First-principles data

## gaseous Hf(SMe)4, name: tetrakis(methanethiolato)hafnium
ωB97M-V//ωB97X-D3(BJ) results
change in the cation's energy on relaxing from the neutral's geometry: -0.63 eV
change in the anion's energy on relaxing from the neutral's geometry: -0.55 eV

## gaseous ReOF2, name: difluorooxorhenium
ωB97M-V//ωB97X-D3(BJ) results
remark: a ground state's spin is unsure
change in the cation's energy on relaxing from the neutral's geometry: -0.09 eV

## gaseous MnCp2, name: bis(cyclopentadienyl)manganese
ωB97M-V//ωB97X-D3(BJ) results
remark: a ground state's spin is unsure
change in the cation's energy on relaxing from the neutral's geometry: 0.00 eV
change in the anion's energy on relaxing from the neutral's geometry: -0.12 eV

## gaseous Ti(GeH3)Cl3, name: trichloro(germyl)titanium
ωB97M-V//ωB97X-D3(BJ) results
change in the cation's energy on relaxing from the neutral's geometry (the cation is rearranged): -1.78 eV
change in the anion's energy on relaxing from the neutral's geometry: -0.56 eV

## gaseous CoBr(CO)2, name: bromodicarbonylcobalt
ωB97M-V//ωB97X-D3(BJ) results
change in the cation's energy on relaxing from the neutral's geometry: -0.44 eV

## gaseous LaO(OH), name: hydroxooxolanthanum
ωB97M-V//ωB97X-D3(BJ) results
change in the cation's energy on relaxing from the neutral's geometry: -0.38 eV
change in the anion's energy on relaxing from the neutral's geometry: 0.04 eV

## gaseous Al(OEt), name: ethoxoaluminium
ωB97M-V//ωB97X-D3(BJ) results
change in the cation's energy on relaxing from the neutral's geometry: -0.15 eV

## gaseous YCl2(OEt), name: dichloro(ethoxo)yttrium
ωB97M-V//ωB97X-D3(BJ) results
change in the cation's energy on relaxing from the neutral's geometry: -0.76 eV
change in the anion's energy on relaxing from the neutral's geometry: -0.15 eV

## gaseous AlClI, name: chloroiodoaluminium
ωB97M-V//ωB97X-D3(BJ) results
change in the cation's energy on relaxing from the neutral's geometry: -0.91 eV
change in the anion's energy on relaxing from the neutral's geometry: -0.62 eV

## gaseous Ga(NCO)3, name: tris(isocyanato)gallium
ωB97M-V//ωB97X-D3(BJ) results
change in the cation's energy on relaxing from the neutral's geometry: -0.61 eV
change in the anion's energy on relaxing from the neutral's geometry: -1.82 eV

## gaseous Mo(C2H4)(CO)2, name: dicarbonyl(ethylene)molybdenum
ωB97M-V//ωB97X-D3(BJ) results
remark: a ground state's spin is unsure
change in the cation's energy on relaxing from the neutral's geometry: -0.35 eV

## gaseous Ru(NH3), name: ammineruthenium
ωB97M-V//ωB97X-D3(BJ) results
remark: a ground state's spin is unsure
change in the cation's energy on relaxing from the neutral's geometry: -0.14 eV
change in the anion's energy on relaxing from the neutral's geometry (the anion is in loosely held pieces): -0.24 eV

## gaseous CF3OCF=CF2, name: perfluoro(methyl vinyl ether)
ωB97M-V//ωB97X-D3(BJ) results
change in the cation's energy on relaxing from the neutral's geometry: -1.03 eV

## gaseous TiCl, name: titanium monochloride
ωB97M-V//ωB97X-D3(BJ) results
change in the cation's energy on relaxing from the neutral's geometry: -0.05 eV
change in the anion's energy on relaxing from the neutral's geometry: -0.05 eV

## gaseous Mo(NMe2)4, name: tetrakis(dimethylamido)molybdenum
ωB97M-V//ωB97X-D3(BJ) results
change in the cation's energy on relaxing from the neutral's geometry: -0.13 eV

## gaseous TaF5(C2H4), name: (ethylene)pentafluorotantalum
ωB97M-V//ωB97X-D3(BJ) results
remark: DFT may falsely share the charge between the ion's pieces
change in the cation's energy on relaxing from the neutral's geometry (the cation is in loosely held pieces): -1.67 eV